Calculated properties

| crystal | system | theory | remark | decadic logarithm of the forward rate coefficient in s⁻¹ at 200 °C | decadic logarithm of the forward rate coefficient in s⁻¹ at 300 °C | decadic logarithm of the forward rate coefficient in s⁻¹ at 400 °C |
|---|---|---|---|---|---|---|
| surface reaction (CH$_3$)$_3$CNH$_2$* → CH$_3$C(CH$_2$)(CH$_3$)NH$_2$* + H* on the (111) face of iridium at an initial methylcyclopentadienyl (MeCp) coverage of 1.9 nm⁻² | A = 1.61 nm² | harmonic transition-state theory on RPBE//rev-vdW-DF2 | may be too fast, as any rise to the separated fragments isn't counted; the reactant is unbound in this method, so this means little | 0.8 | 2.8 | 4.2 |